Simulation summary

## monoclinic HfO2(001) hydroxylated to 7.6 bridged OH groups/nm², Cl atom (in Cl4Ta; bonded to Ta; one of 2 alike) of the adsorbed product of the step O-H* + TaCl5 → O-TaCl4* + HCl, coverage 0.95 × 10¹⁴ cm⁻²
HSE06 ΔSCF on r2SCAN+rVV10 geometries results
remark: not checked against measurements; the product may have lower forms
Cl 2p3/2 CLS relative to gas-phase TaCl5 (Cl bonded to Ta, averaged over 5 atoms): -2.12 eV

## bare Ir(111), Cl atom (bonded to W) of intact adsorbed WOCl4, coverage 0.98 per nm²
r2SCAN ΔSCF on r2SCAN+rVV10 geometries results
remark: not checked against measurements; partly dissociated, with a bond stretched by over 18%; at best metastable, as a reacted form is lower; a charge-transfer final state, so the main line may lie higher
Cl 2p3/2 binding energy shift relative to Cl bonded to W in gas-phase WOCl4 (work function of the adsorbate-free surface added): -2.43 eV
Cl 2p3/2 BE shift due to final-state effects, referenced to Cl bound to W in WOCl4 vapor (WF of the adsorbate-free surface added to the BE): -2.07 eV

## distorted, bare (100) slab of cubic TaN, Cl atom (bonded to Mo) of intact adsorbed MoCl5, coverage 0.65 × 10¹⁴ cm⁻²
r2SCAN ΔSCF on r2SCAN+rVV10 geometries results
remark: not checked against measurements; the thin slab distorts; the surface is metastable, as it has a lower form; may be in another magnetic state; the slab is probably too thin, so it may be 0.4 eV off
Cl 2p3/2 binding energy shift relative to Cl bonded to H in gas-phase HCl (work function of the adsorbate-free surface added): -6.79 eV
Cl 2p3/2 BE shift, initial-state part (adsorbate-free surface WF added, reference: Cl bonded to H in gas-phase HCl): -3.19 eV
Cl 2p3/2 BE shift due to final-state effects, referenced to Cl bound to H in HCl vapor (WF of the adsorbate-free surface added to the BE): -3.60 eV

## F-terminated Si(100)-(2×1) (one F per dimer atom), Cl atom (bonded to Zr; one of 4 alike) of intact adsorbed ZrCl4, coverage 0.85 × 10¹⁴ cm⁻²
PBEsol ΔSCF on r2SCAN+rVV10 geometries results
remark: not checked against measurements; at best metastable, as a reacted form is lower
EB(Cl 2p3/2) − EB(Cl 2p3/2, Cl bonded to Zr in ZrCl4 gas): -1.16 eV

## clean diamond(100)-(2×1) surface with symmetric dimers, Cl atom (in BCl2; bonded to B; one of 2 alike) of reacted BCl3 (split into BCl2 (on C) and Cl (on C)), coverage 0.99 × 10¹⁴ cm⁻²
PBEsol ΔSCF on r2SCAN+rVV10 geometries results
remark: not checked against measurements; other products may be lower
EB(Cl 2p3/2) − EB(Cl 2p3/2, Cl bonded to B in BCl3 gas): -1.33 eV

## α-quartz SiO2(0001) with a geminal silanol density of 9.7 nm⁻², Cl atom (bonded to In; one of 3 alike) of intact adsorbed InCl3, coverage 0.70 × 10¹⁴ cm⁻²
HSE06 ΔSCF on r2SCAN+rVV10 geometries results
remark: not checked against measurements
EB(Cl 2p3/2) − EB(Cl 2p3/2, Cl bonded to In in InCl3 gas): -1.40 eV